- Cs2 Ga1 O1 Rb1 S2 [#14]: hybrid DFT (HSE06) lattice contribution to the a-axis thermal conductivity at 300 K (HSE06 + BTE) 0.37 W m-1 K-1, BTE-calculated LTC along the b axis at 300 K using HSE06 0.33 W m-1 K-1, κL along c at 300 K (HSE06, phonon BTE) 0.37 W m-1 K-1, κ-weighted median phonon MFP (HSE06, BTE, 300 K) 7.6 nm, average isotopically pure lattice thermal conductivity at 300 K (BTE, HSE06) 0.36 W m-1 K-1, four-phonon scattering rate normalized to the total rate for heat-carrying phonons at 300 K (BTE at the HSE06 level) 14.7 %